DFT (r2SCAN) predicts that a molybdenum-for-germanium substitution (MoGe) in CuAl2-type iron digermanide (site fraction 1/16) has an electronic density of states near the Fermi level (within about 0.4 eV) of 0.446 states/eV per atom, a degree of spin polarisation around EF of -1.90 %, a M_tot per cell of 14.37 μ_B and a maximum local spin moment of 2.101 μ_B.
DFT (r2SCAN) gives the neutral oxygen interstitial (Oᵢ) in monoclinic W₂P₃ (No. 12) (30 atoms/cell) an electronic density of states near the Fermi level (within about 0.4 eV) of 0.343 states/eV per atom.
hybrid DFT (HSE06) gives a titanium-for-vanadium substitution (Ti_V) in tetragonal W₂VB₂ (No. 127) (site fraction 1/6) an electronic density of states near the Fermi level (within about 0.4 eV) of 0.318 states/eV per atom.
hybrid DFT (HSE06) predicts that a neutral aluminum-on-copper antisite (AlCu) in orthorhombic Al₄CuRh₃ (No. 47) (32 atoms/cell) has an electronic density of states near the Fermi level (within about 0.4 eV) of 0.237 states/eV per atom.
AM05 predicts that a neutral Ge vacancy (next to 4 Ge, 2 Ta and 2 Ti) in TiTaCu2Ge4 (P4mm) (32-atom cell) has an electronic density of states near the Fermi level (within about 0.4 eV) of 0.365 states/eV per atom.
optB88-vdW gives monoclinic Pd₈SbP₂ (No. 12) an electronic density of states near the Fermi level (within about 0.4 eV) of 0.398 states/eV per atom.
DFT (r2SCAN) gives IrAg2CuAl4 (P3m1) an electronic density of states near the Fermi level (within about 0.4 eV) of 0.235 states/eV per atom.
r²SCAN+rVV10 predicts that orthorhombic Sn₃Lu₅O (No. 69) has an electronic density of states near the Fermi level (within about 0.4 eV) of 0.536 states/eV per atom.
DFT-PBEsol gives a neutral yttrium-on-lanthanum antisite (YLa) in cubic Al₂YLa (No. 225) (32 atoms/cell) an electronic density of states near the Fermi level (within about 0.4 eV) of 0.479 states/eV per atom.
WC predicts that Ti4Zn (I4/mmm) has an electronic density of states near the Fermi level (within about 0.4 eV) of 1.278 states/eV per atom.
DFT (r2SCAN) gives a magnesium-for-aluminum substitution (MgAl) (next to 8 Al and 2 Ga) in orthorhombic GaAl (No. 38) (site fraction 1/15) an electronic density of states near the Fermi level (within about 0.4 eV) of 0.357 states/eV per atom.
vdW-DF3-opt2 gives a tin-for-zinc substitution (SnZn) in tetragonal In₅ZnCa (No. 123) (site fraction 1/4) an electronic density of states near the Fermi level (within about 0.4 eV) of 0.396 states/eV per atom.
hybrid DFT (HSE06) predicts that a neutral platinum-on-nickel antisite (PtNi) in tetragonal Al₄Ni₂PtCo (No. 139) (32 atoms/cell) has an electronic density of states near the Fermi level (within about 0.4 eV) of 0.186 states/eV per atom, a degree of spin polarisation around EF of 16.77 %, a M_tot per cell of 8.253 μ_B and a maximum local spin moment of 1.614 μ_B.
r²SCAN+SOC predicts that a neutral boron monovacancy (VB) in cubic Zr₄BN₃ (No. 221) (32 atoms/cell) has an electronic density of states near the Fermi level (within about 0.4 eV) of 0.296 states/eV per atom.
M11-L gives SrCaN4 (C2) an electronic density of states near the Fermi level (within about 0.4 eV) of 0.488 states/eV per atom.
optB88-vdW predicts that Na substituting for Sr in SrZrPI (R3m) (1 in 7) (remark: doubtful: the average over energy may be far from the value at the Fermi level itself, and can even change the other way) has an electronic density of states near the Fermi level (within about 0.4 eV) of 0.550 states/eV per atom.
rev-vdW-DF2 gives Hf substituting for Co in B2 CoGa (Pm-3m) (1 in 16) an electronic density of states near the Fermi level (within about 0.4 eV) of 0.583 states/eV per atom, a degree of spin polarisation around EF of 10.73 %, a M_tot per cell of 4.041 μ_B and a maximum local spin moment of 0.461 μ_B.
DFT (r2SCAN) gives a hafnium-for-zirconium substitution (HfZr) in hexagonal NbZrN₂ (No. 186) (12.5% Hf-doped) (remark: doubtful: the cells may differ in a second way, such as a distortion that only some of them made, so their differences needn't come from the stated change) an electronic density of states near the Fermi level (within about 0.4 eV) of 0.352 states/eV per atom.
hybrid DFT (HSE06) predicts that triclinic Sn₅Cu₁₀Te₁₄I (No. 1) (remark: doubtful: the average over energy may be far from the value at the Fermi level itself, and can even change the other way) has an electronic density of states near the Fermi level (within about 0.4 eV) of 0.151 states/eV per atom.
DFT (r2SCAN) gives a neutral Co vacancy in TiCoAgAl (P4mm) (32-atom cell) (remark: doubtful) an electronic density of states near the Fermi level (within about 0.4 eV) of 0.585 states/eV per atom, a degree of spin polarisation around EF of 19.44 %, a M_tot per cell of 5.825 μ_B and a maximum local spin moment of 1.033 μ_B.
HISS gives triclinic Ti₃Hf₅C₂N₄ (No. 1) an electronic density of states near the Fermi level (within about 0.4 eV) of 0.240 states/eV per atom.
rev-vdW-DF2 gives neutral interstitial yttrium (Yᵢ) in rhombohedral YLaPS (No. 160) (52 atoms/cell) an electronic density of states near the Fermi level (within about 0.4 eV) of 0.410 states/eV per atom.
r²SCAN+D3(BJ) gives a neutral lanthanum monovacancy (VLa) in tetragonal Al₃GaZn₄La₂ (No. 115) (30 atoms/cell) an electronic density of states near the Fermi level (within about 0.4 eV) of 0.332 states/eV per atom.
MS-PBEl gives a neutral silicon monovacancy (VSi) (site 1 of 2) in orthorhombic Ni₃RuSi₈ (No. 69) (24 atoms/cell) an electronic density of states near the Fermi level (within about 0.4 eV) of 0.293 states/eV per atom.
rev-vdW-DF2 gives monoclinic Ga₂AuMg₂ (No. 12) an electronic density of states near the Fermi level (within about 0.4 eV) of 0.300 states/eV per atom.
HISS gives cubic SnNiCoZr (No. 216) an electronic density of states near the Fermi level (within about 0.4 eV) of 0.609 states/eV per atom.
DFT (r2SCAN) predicts that PdTe (R3m) has an electronic density of states near the Fermi level (within about 0.4 eV) of 0.436 states/eV per atom.
DFT (r2SCAN) gives a neutral La vacancy in LaAu6 (C2/c) (28-atom cell) an electronic density of states near the Fermi level (within about 0.4 eV) of 0.337 states/eV per atom.
DFT (r2SCAN) predicts that rhombohedral Cu₃RhZr₄ (No. 166) has an electronic density of states near the Fermi level (within about 0.4 eV) of 0.830 states/eV per atom.
PBEsol+SOC gives Bi substituting for Si (site 1 of 3) in VNi2Si3 (P-4m2) (16.7% Bi) (remark: doubtful: the average over energy may be far from the value at the Fermi level itself, and can even change the other way) an electronic density of states near the Fermi level (within about 0.4 eV) of 0.718 states/eV per atom.
hybrid DFT (HSE06) gives Al substituting for Ga in PdNiGa (P4/nmm) (1 in 8) an electronic density of states near the Fermi level (within about 0.4 eV) of 0.365 states/eV per atom.
TASK gives orthorhombic AlZn₂Pd₃Zr₃ (No. 38) an electronic density of states near the Fermi level (within about 0.4 eV) of 0.542 states/eV per atom.